* potassium platinum hydride K<sub>3</sub>PtH<sub>5</sub> (P4/mbm), Fe<sub>Pt</sub>, substituted fraction x = 1/4: HSE06 (remark: doubtful: it includes the strain energy of another functional's geometry) substitution energy 2.7 eV
* Mg<sub>4</sub>In<sub>3</sub> intermetallic (P6<sub>3</sub>/m), Ag<sub>Mg</sub> (next to 9 In and 3 Mg), substituted fraction x = 1/16: PBEsol (remark: doubtful) substitution energy 0.1 eV
* MgPb<sub>2</sub>S<sub>2</sub>Se (P3m1), Cl<sub>Se</sub>, substituted fraction x = 1/4: MACE-MPA-0 (machine-learned potential) substitution energy -0.8 eV
* YScCu<sub>2</sub>O<sub>2</sub>Se<sub>2</sub> (P4mm), Ca<sub>Y</sub>, substituted fraction x = 1/4: r²SCAN substitution energy 1.5 eV
* indium rhodium fluoride InRhF<sub>6</sub> (R-3), Mn<sub>Rh</sub>, substituted fraction x = 1/4: r²SCAN substitution energy -3.8 eV
* Sr2ZnS3 (Pnma), As substituting for S (site 2 of 3), 1 in 24: HSE06 substitution energy 3.1 eV
* ZrTiPd<sub>2</sub>Cu<sub>2</sub>Al<sub>2</sub> (P-4m2), W<sub>Ti</sub>, substituted fraction x = 1/4: r²SCAN substitution energy 2.3 eV
* Sn<sub>3</sub>GeO<sub>8</sub> (Pmmm), N<sub>O</sub> (site 4 of 4), substituted fraction x = 1/16: SevenNet-0+D3(BJ) (machine-learned potential) substitution energy 4.7 eV
* lithium barium niobium oxide LiBa<sub>5</sub>Nb<sub>4</sub>O<sub>15</sub> (R-3m), F<sub>O</sub> (site 1 of 3), substituted fraction x = 1/15: r2SCAN+D3(BJ) substitution energy 0.5 eV
* zirconium aluminum antimonide Zr<sub>5</sub>Al<sub>2</sub>Sb (Fmmm), Sn<sub>Sb</sub>, substituted fraction x = 1/4: PBEsol substitution energy 0.7 eV
* MnAl<sub>12</sub> intermetallic (Im-3), Ru<sub>Mn</sub>, substituted fraction x = 1/4: PBEsol substitution energy -1.0 eV
* KBS2 (R-3c), Na substituting for K, 1 in 6: r2SCAN+rVV10 (remark: doubtful: it includes the strain energy of another functional's geometry) substitution energy 0.5 eV
* Hf<sub>8</sub>C<sub>3</sub>N<sub>4</sub> (C2/m), B<sub>C</sub> (site 1 of 2), substituted fraction x = 1/6: HSE06 substitution energy 0.9 eV
* MgLa<sub>2</sub>GeO<sub>6</sub> (R-3), Hf<sub>La</sub>, substituted fraction x = 1/8: r²SCAN substitution energy 4.2 eV
* corundum-type Ti2O3 (R-3c), Ge substituting for Ti, 1 in 16: r²SCAN (remark: doubtful) substitution energy 5.5 eV
* ZrSnS<sub>3</sub>Se (Imm2), Nb<sub>Sn</sub>, substituted fraction x = 1/4: PBEsol substitution energy -2.2 eV